Simulation summary

| Crystal | Symmetry | Case | Method | Remark | Result | experiment |
|---|---|---|---|---|---|---|
| red lead | Pbam, #55 | In on the Pb site (site 1 of 2), 1/12 substitution | TPSS | - | calculated largest Eg near the Fermi energy 0.902 eV; calculated electronic gap between occupied and empty levels 0.000 eV | undoped Pb3O4 (red lead, P42/mbc): band gap = 2.14 eV |
| intermetallic RhPt8Al2(001) slab | C2/m, #12 | film 11.8 angstroms in thickness | r2SCAN+SOC | - | work function Φ 4.81 eV | - |
| gallium(III) sulfide | - | Co on the Ga site (6-fold site) in a sheet, 1/16 substitution | r2SCAN+rVV10 | - | energy of substitution 0.79 eV | - |
| magnesium orthosilicate | P-3m1, #164 | Cr on the Si site, 1/6 substitution | DFT-PBEsol | - | energy of substitution 3.69 eV | - |
| Ba2Ir3AgSn4 | C222 | Pb substituting for Sn (site 1 of 3), 1 in 12 | DFT-HSE06 | - | energy of substitution 0.74 eV | - |
| PdAg8 | I4/mmm | - | HISS | - | electronic DOS in a window of about ±0.2 eV centered on the Fermi energy 0.201 states/eV per atom | - |
| intermetallic NbPd12Sn3 | P4/mmm, #123 | neutral Sn antisite on the Pd site (site 2 of 5), 32-atom cell, μi = μi(pure element) | DFT-HSE06 | doubtful: it includes the strain energy of another functional's geometry | E_form 2.23 eV | - |
| intermetallic Mg2PtPd | Cmmm, #65 | neutral Pt monovacancy, 32-atom supercell | WC | - | electronic DOS in a window of about ±0.4 eV centered on the Fermi energy 0.273 states/eV per atom | - |
| IrGaGe2 | Cmcm | (110) surface, 3.6 Å film | r2SCAN+SOC | - | work function Φ 4.49 eV | - |
| VW3S7Te | P1, #1 | - | rVV10 | doubtful: it relaxed to a cell whose proportions differ from the given one's by over 8% | electronic DOS in a window of about ±0.4 eV centered on the Fermi energy 0.367 states/eV per atom | - |
| Fe7GaAl4 | P-3m1 | - | PET-OMat-S (machine-learned potential) | without LO-TO splitting | top zone-centre optical mode 366 cm-1 | - |
| ordered Mo0.5W0.5STe | P-6m2, #187 | Bi on the Mo site, 1/4 substitution | DFT-r2SCAN | doubtful: it includes the strain energy of another functional's geometry | energy of substitution 4.09 eV | - |
| perovskite VYO3(001) slab | Pnma, #62 | film 5.2 angstroms in thickness | DFT-r2SCAN | - | IP 3.63 eV | - |
| Sb4TeSe3Br4 | P3m1, #156 | - | r2SCAN+D3(BJ) | - | calculated E_gap 1.08 eV | - |
| YbCu4Al8 | Immm | neutral Yb-on-Cu antisite, 26-atom cell, from the pure elements | DFT-PBEsol | doubtful: it relaxed to a cell whose proportions differ from the given one's by over 8% | E_form 2.77 eV | - |
| SrAu2Ge2 (strontium gold germanide) | P4/nmm, #129 | (110) surface plane, film 6.7 angstroms in thickness | HSE12s | - | work function Φ 3.97 eV | - |